Simulation summary

1. diamond cubic Si (space group Fd-3m, no. 227), H(i)–V(Si) center, charge -1, spin 1, about C3v symmetry, nucleus: Si with 4 Si at 2.36 to 2.37 Å, 2.37 Å from the atom with the most spin, mean of 6 alike: HSE06 (remark: the ground state is unsure; the isotropic part lacks core polarization) isotropic ²⁹Si hyperfine coupling a -10.9 MHz, axial ²⁹Si hyperfine coupling b (A∥ = a + 2b) -2.23 MHz
2. 3C-SiC (space group F-43m, no. 216), F(C) defect, 3C polytype, charge +2, spin 1/2, about C3v symmetry, nucleus: Si with 1 F at 1.82 Å and 3 C at 1.83 Å, 3.54 Å from the atom with the most spin: r2SCAN on HSE06 geometries (remark: probably depends on the cell's size; the isotropic part lacks core polarization) isotropic ²⁹Si hyperfine coupling a -12.0 MHz, axial ²⁹Si hyperfine coupling b (A∥ = a + 2b) -5.33 MHz
3. quartz (SiO2) (space group P3221, no. 154), O(i)–H(i) center, charge 0, spin 1/2, about C1 symmetry, nucleus: Si with 5 O at 1.63 to 1.95 Å, 1.95 Å from the atom with the most spin: DD-PBE0 on HSE06 geometries (remark: the isotropic part lacks core polarization) isotropic ²⁹Si hyperfine coupling a 26.4 MHz, axial ²⁹Si hyperfine coupling b (A∥ = a + 2b) -0.84 MHz
4. β-Si3N4, V(N)–C(N) center, charge +1, spin 1/2, on the N site with 3 Si at a mean 1.74 Å and the N site with 3 Si at a mean 1.74 Å, about C1 symmetry, nucleus: Si with 4 N at 1.72 to 1.75 Å, 4.47 Å from the atom with the most spin: DD-PBE0 on HSE06 geometries (remark: this charge is never the stable one; the isotropic part lacks core polarization) isotropic ²⁹Si hyperfine coupling a -6.90 MHz, axial ²⁹Si hyperfine coupling b (A∥ = a + 2b) -0.78 MHz